DFT results

At the CCSD(T)//ωB97X-D3(BJ) level, the abstraction IrCl3(g) + H(g) → IrCl2(g) + HCl(g) (remark: the same calculation in ωB97M-V missed its lab check on activation energies; strong spin-orbit coupling is left out; its basis overbinds saddles with such heavy atoms, so the barrier is probably too low) shows a transition-state enthalpy relative to the free reactants at 298 K for the quartet pathway of -163.4 kJ/mol.
At the transition-state theory on rev-vdW-DF2//r2SCAN+rVV10 level, bis(2,4-dimethylpentadienyl)ruthenium adsorbed on a full inhibitor layer of acetic acid (bound by AcOH + OH* → C2H3O2* + H2O; 3.4 per nm²), less one molecule per cell, on amorphous SiO2 with 4.1 OH/nm² (1.45 nm² cell) (remark: not checked against measurements; one patch of a glass that a learned potential made; the slab has a lower form; with estimated vibrations) shows a log10 of the first-order rate constant for molecular desorption in s⁻¹ at 150 °C of 11.8.
According to rev-vdW-DF2, SiH3-covered Co/Si-terminated CoSi2(110) (1.21 nm² cell) (remark: not checked against measurements) has a ΔEf per adsorbate at 6.6 nm^-2 vs. SiH4(g) and H2(g), mean of -0.75 eV, a ΔEf per adsorbate at 7.4 nm^-2 vs. SiH4(g) and H2(g), mean of -0.57 eV, a ΔEf per adsorbate at 8.2 nm^-2 vs. SiH4(g) and H2(g), mean of -0.42 eV and a ΔEf per adsorbate at 9.9 nm^-2 vs. SiH4(g) and H2(g), mean of -0.09 eV.
According to PBEsol, a Ta substitutional on Ga in beta-Ga2O3 (octahedral Ga site, charge +2) has an on-site force constant of Ta along the softest direction of 25.6 eV/Å², an on-site force constant of Ta along the intermediate principal axis of 30.2 eV/Å² and an on-site spring constant k_max of tantalum in the direction of greatest stiffness of 35.0 eV/Å².
At the PBEsol ΔSCF on r2SCAN+rVV10 geometries level, a C atom (in C4H10Ga; bonded to 2 H, C and Ga, and to Al of the surface) of reacted GaEt3 (split into C4H10Ga (on Al and O) and C2H5 (on Al)) on pristine α-Al2O3(0001) (coverage 0.73 per nm²) (remark: its lab check passed, but had no case like this; other products may be lower) shows a C 1s core-electron binding energy (CEBE) from the adsorbate-free substrate's vacuum level on a scale anchored to one measured line of 289.65 eV.
According to ωB97M-V//ωB97X-D3(BJ), the gas-phase ion-pair formation e⁻ + SiCpF3 → SiF3⁻ + Cp⁺ + e⁻ (remark: not checked against measurements) has a thermochemical onset at 0 K of 9.31 eV.
According to HSE06 (partly with r2SCAN force constants) + T-matrix and Boltzmann transport, Sr on Si's site in 3C-SiC in F-43m (charge +2, 2 unpaired electrons, no free-carrier scattering, 1e20 defects/cm³) (remark: the same calculation in r2SCAN missed its lab check on dopants that give free carriers; the defect's scattering is probably a little low; leaves out scattering by the defect's spin or reorientation; may not be converged in the phonon mesh; from a small supercell, whose images affect the defect strongly) has a κL (300 K, defect IFC perturbation only) of 197 W m-1 K-1.
According to transition-state theory on rev-vdW-DF2//r2SCAN+rVV10 (no better than guessing on published processes), the initial uptake of tricarbonyl(trimethylenemethane)ruthenium after the inhibitor bis(dimethylamino)dimethylsilane (100 Pa; a full layer wherever it stays) on bare ruthenium(0001) versus amorphous HfO2, OH coverage 6.7 nm⁻² (precursor at 10 Pa) (remark: this method missed its lab check on sticking probabilities; first steps on ideal surfaces, not a film's selectivity; one patch of a glass that a learned potential made; this approach missed its lab check on selectivity; uptake on HfO2 may be too high; uptake on Ru(0001) may be too high) has a lg of the substrate-to-substrate uptake rate ratio, Ru(0001) divided by HfO2, T = 150 °C of 12.7, a lg of the substrate-to-substrate uptake rate ratio, Ru(0001) divided by HfO2, T = 250 °C of 10.1 and a lg of the substrate-to-substrate uptake rate ratio, Ru(0001) divided by HfO2, T = 350 °C of 8.4.
At the r2SCAN ΔSCF level, a metal with a share of the trapped electrons at interstitial H (charge -1; with two electrons trapped on metals) in amorphous oxide with a metal composition of In:Ga:Zn = 10:1:1 (remark: not checked against measurements; a learned potential made the glass; without the cell's charged background, about 0.2 eV higher per unit of positive charge; most sites may ionize in a larger cell; some sites aren't minima in HSE06; most sites include a lasting rearrangement of the glass; most sites are probably less stable than at charge +1) shows a site-averaged In 3d CLS (23 In sites, site BE minus mean In BE in the defect-free film) of -0.34 eV, a minimum In 3d core-level shift (CLS) across 23 In sites, referenced to the mean In binding energy in the defect-free film of -0.90 eV, an In 3d binding energy minus its mean over In atoms in the defect-free film, highest of 23 sites where the atom in question is In of -0.08 eV, a mean In 3d core-level binding-energy shift over the 7 sites bonded to 3 O (relative to the In mean in the defect-free film) of -0.43 eV and a mean In 3d core-level binding-energy shift over the 14 sites bonded to 4 O (relative to the In mean in the defect-free film) of -0.28 eV.
At the r2SCAN+rVV10 level, dicarbonyl(cyclopentadienyl)(ethyl)ruthenium adsorbed on a full inhibitor layer of aniline (bound by aniline → C6H6N* + ½ H2; 1.9 per nm²) on bare Ru(0001) (1.57 nm² cell) (remark: not checked against measurements) shows a molecular adsorption energy (negative if bound) of -1.94 eV.
According to PBEsol on HSE06 geometries, an In vacancy in InGaZnO4 in P2/m (Ga and Zn ordered in rows, charge -2, spin 1/2, on the In site with 6 O at a mean 2.19 Å, about Cs symmetry, nucleus: Ga with 5 O at 1.87 to 2.17 Å, 4.8 Å from the atom with the most spin, mean of 2 alike) (remark: the isotropic part lacks core polarization) has an A_iso(⁶⁹Ga) of -7.94 MHz and a Ga-69 dipolar hyperfine constant A_dip (A∥ = A_iso + 2A_dip) of 0.35 MHz.
At the r2SCAN level, the O interstitial in Mo3Al in Pm-3n (under 1 bar of O2, if no compound forms) (remark: not checked against measurements) shows a common logarithm of the equilibrium O-to-host atom ratio in solid solution at 100 °C of -4.1, a common logarithm of the equilibrium O-to-host atom ratio in solid solution at 400 °C of -4.1 and a common logarithm of the equilibrium O-to-host atom ratio in solid solution at 800 °C of -4.0.
According to HSE06, Al on Si's site next to interstitial C in diamond cubic Si in Fd-3m (in its lowest form at each charge) has a lowest principal value of the elastic dipole tensor for q = -1, EF = E_VBM (positive = expansive) of -4.4 eV, a middle principal elastic dipole moment at charge -1, Fermi level at VBM (sign convention: positive expands the crystal) of 7.7 eV and a maximum eigenvalue of the elastic dipole tensor Pij for q = -1 and EF = E_VBM (positive = expansive) of 18.5 eV.
At the LAK + Landauer transport level, the Σ37 (610)[001] symmetric tilt grain boundary in bcc Mo (remark: the same calculation in r2SCAN missed its lab check) shows an areal resistance of 0.538 fΩ m², a mean electron reflectivity of 39.1 % and an area-normalised Landauer conductance, G/A of 0.7272 ×10¹⁵ S/m².
At the rev-vdW-DF2 level, the reaction CoCl* → Co* + Cl* on Co/Si-terminated CoSi(100) precovered with 15.4 Si per nm² (1.17 nm² cell) (remark: this method puts whole depositions too far uphill; the surface itself rearranges; the layer rearranges into a higher form than its reference, and a lower one may exist) shows an energy of reaction with all species adsorbed separately of -1.23 eV.
At the r2SCAN+rVV10 on rescaled rev-vdW-DF2 geometries level, a single Ru-for-Co substitution 4.1 Å under the mixed Al–Co termination of CoAl(110) (remark: the same calculation in rev-vdW-DF2 missed its lab check on pure metals; the slab may have a lower magnetic state) shows an E_f(Ru_Co) vs. solid Ru and FM bulk Co of -0.33 eV.
According to scalar-relativistic Hartree-Fock, an isolated Te⁰–Xe⁰ atom pair (lowest electronic state found, relative to the separate atoms) (remark: not checked against measurements) has an interaction energy ΔE_int at 2.4 Å of 3.230 eV, an interaction energy ΔE_int at 2.6 Å of 2.259 eV, an interaction energy ΔE_int at 2.8 Å of 1.660 eV, an interaction energy ΔE_int at 3 Å of 0.987 eV, an interaction energy ΔE_int at 3.25 Å of 0.514 eV and an interaction energy ΔE_int at 3.5 Å of 0.265 eV.
At the HSE06 on r2SCAN geometries level, an O atom (bonded to 2 Ga and 1 Zn; 3.28 Å from the defect) at interstitial H (charge +1; as a hydroxyl; nearest metals Ga at 2.5 Å, Ga at 2.5 Å, In at 2.6 Å, Ga at 2.9 Å and Ga at 3.3 Å) in amorphous oxide with a metal composition of In:Ga:Zn = 1:2:1 (remark: such values missed their lab check; a learned potential made the glass) shows a ¹⁷O QCC (C_Q) of 4.69 MHz.
At the r2SCAN with spin–orbit coupling level, Li4Ba3Sb4 in Immm (r2SCAN structure, axes a < b < c) (remark: without dispersion, so weakly bound layers or chains may lie too far apart; its Fermi surface is small, so slight doping could change this greatly; it has a gap, or nearly one, in some functional, so may be no metal) shows a resistivity–mean free path product for transport along a, constant-λ approximation of 323 ×10⁻¹⁶ Ω m², a b-axis ρ₀λ figure of merit in the constant-mean-free-path approximation of 167 ×10⁻¹⁶ Ω m², a c-axis ρ₀λ figure of merit in the constant-mean-free-path approximation of 1710 ×10⁻¹⁶ Ω m² and a product of bulk resistivity and electron mean free path ρ0λ (constant λ, conductivity averaged over directions) of 311 ×10⁻¹⁶ Ω m².
At the ωB97X-D3(BJ) level, gaseous NH2F⁻ (doublet, in loosely held pieces, anion of: fluoroamine) shows a ZPE correction of 0.566 eV.
According to PBE0-D3(BJ)//ωB97X-D3(BJ), gaseous AlMe2(OEt) (name: ethoxodimethylaluminium) (remark: not checked against measurements; the ion is at best metastable) has an EA_adiab of 0.01 eV and a vertical detachment energy of the anion of 0.79 eV.
At the DD-RSH-CAM level, a Zn substitutional on Si in beta-Si3N4 (remark: this charge state isn't settled) shows a minimum Zn–N interatomic distance in charge state -1 of 1.91 angstrom, a Zn dopant offset from the lattice site at q = -1 of 0.11 angstrom, a minimum Zn–N interatomic distance in charge state -2 of 1.94 angstrom, a Zn dopant offset from the lattice site at q = -2 of 0.06 angstrom, a minimum Zn–N interatomic distance in charge state -4 of 1.93 angstrom and a Zn dopant offset from the lattice site at q = -4 of 0.06 angstrom.
At the r2SCAN on r2SCAN+rVV10 geometries level, one HCl molecule in fluorosilicate glass (SiOF) with 7% F (modelled as Si36F8O68) (at one cell's bottleneck, in a ring of 7 Si and 7 O atoms, centred 2.02 Å from the nearest atom of the undisturbed glass, closest contact H to O 1.80 Å) (remark: not checked against measurements; the glass is a bond-switching model) shows a percolation barrier for permeation through the glass, measured from the free gas of 1.09 eV and an activation energy for diffusion, from the most stable site to the top of the easiest path through the glass of 1.32 eV.
At the RPBE ΔSCF on r2SCAN+rVV10 geometries level, a surface Cu atom (bonded to H and 8 Cu, and to Si of the adsorbate; 0.1 Å above the adsorbate-free surface's top heavy atom; Cu-Cu 2.47 to 2.68 Å, Cu-adsorbate Si 2.38 Å; one of 2 alike) beside reacted SiH4 (split into SiH2 (on Cu) and 2 × H (on Cu)) on adsorbate-free Cu (100) facet (coverage 0.99 per nm²) (remark: its lab check passed, but had no case like this; other products may be lower) shows a Cu 2p3/2 core-level binding energy relative to EF (calibrated against one experimental peak) of 933.06 eV and a binding energy offset of the copper 2p3/2 photoemission peak from the substrate's own peak of 0.25 eV.